{"compound": "perovskite phase of LaErO3", "system": "orthorhombic Pnma, pseudocubic axes a ≤ b ≤ c, single domain at 0 K, cell clamped at its zero-stress geometry", "method": "LDA", "lowest principal static permittivity": 27.1, "middle principal static permittivity": 30.8, "highest principal static permittivity": 46.7}
{"compound": "the gas-phase reaction BEt3 + H2O → BEt2(OH) + C2H6", "method": "r²SCAN-D4//PBE0-D3(BJ)", "reaction enthalpy at 298 K [kJ/mol]": -137.0}
{"compound": "hydroxylated (-111) surface of monoclinic HfO2 with 2.3 terminal OH/nm² and 2.3 bridging OH/nm²", "system": "band of the symmetric C-H stretch of CH3 bonded to N (2 modes per cell) at the reacting site after the step O-H* + SiMe2(NMe2)2 → O-SiMe2(NMe2)* + HNMe2, cell area 1.3 nm²", "method": "PBEsol", "remark": "the product may have lower forms", "mean length of the stretching bonds [Å]": 1.107}
{"compound": "hexagonal indium(III) nitride", "system": "In-site Ru (Ru_In)", "method": "HSE06", "remark": "this charge state isn't settled", "distance from the Ru atom to its nearest neighbour, N (charge +3) [Å]": 1.87, "displacement of the Ru atom from the lattice site (charge +3) [Å]": 0.01, "distance from the Ru atom to its nearest neighbour, N (charge +2) [Å]": 1.91, "displacement of the Ru atom from the lattice site (charge +2) [Å]": 0.03}
{"compound": "the gas-phase reaction Ge(nacnac)2 → Ge(nacnac) + nacnac", "system": "nacnac: N,N'-dimethyl-2,4-pentanediiminato", "method": "a collision-limit estimate on PBE0-D3(BJ)", "remark": "not checked against measurements; a ground state's spin is unsure", "log10 of an upper bound on the high-pressure rate constant in s⁻¹ (200 °C)": 6.0, "log10 of an upper bound on the high-pressure rate constant in s⁻¹ (300 °C)": 8.7, "log10 of an upper bound on the high-pressure rate constant in s⁻¹ (400 °C)": 10.6}
{"compound": "dissociation of adsorbed BH2I into adsorbed BH2 and I on Mo(321)", "method": "r²SCAN+rVV10//rev-vdW-DF2", "remark": "not checked against measurements", "reaction energy (each species adsorbed separately) [eV]": -1.54}
{"compound": "amorphous 1:2:1 indium-gallium-zinc oxide", "system": "Zn atom (bonded to 5 O at 1.88 to 2.48 Å), quenched, defect-free, sample ID 1", "method": "HSE06 on r²SCAN geometries", "remark": "such values missed their lab check; a learned potential made the glass", "quadrupole coupling C_Q of ⁶⁷Zn [MHz]": 32.1}
{"compound": "AlN(0001), with three F for every four top Al atoms", "system": "Al atom (in AlCl2; bonded to 2 Cl, and to 2 F of the surface) of reacted AlCl3 (split into AlCl2 (on Al and F) and Cl (on Al)), coverage 1.00 per nm²", "method": "r²SCAN ΔSCF on r²SCAN+rVV10 geometries", "remark": "not checked against measurements; the slab has an unscreened polarization field; other products may be lower", "core-level Al 2p3/2 binding-energy shift (relative to Al bonded to 3 Cl in gaseous AlCl3) [eV]": -0.06, "initial-state part of the Al 2p3/2 shift (relative to Al bonded to 3 Cl in gaseous AlCl3) [eV]": 0.80, "final-state (screening) part of the Al 2p3/2 shift (relative to Al bonded to 3 Cl in gaseous AlCl3) [eV]": -0.86}